According to HSE06 on r2SCAN geometries, an O atom (neighbours Zn at 1.89 Å (which has 3 O), Zn at 2.07 Å (4 O), In at 2.17 Å (6 O), In at 2.26 Å (5 O); 2.56 Å from the defect) at an O vacancy (charge +2; the missing O was bonded to 1 In and 3 Zn; nearest metals Zn at 2.2 Å, Zn at 2.2 Å, In at 2.6 Å, Zn at 2.6 Å and Zn at 3.5 Å) in amorphous indium zinc oxide with an atomic In:Zn ratio of 1:3 (remark: such values missed their lab check; a learned potential made the glass) has an electric quadrupole coupling constant C_Q of the O-17 nucleus of -3.41 MHz and an EFG asymmetry parameter η of 0.42.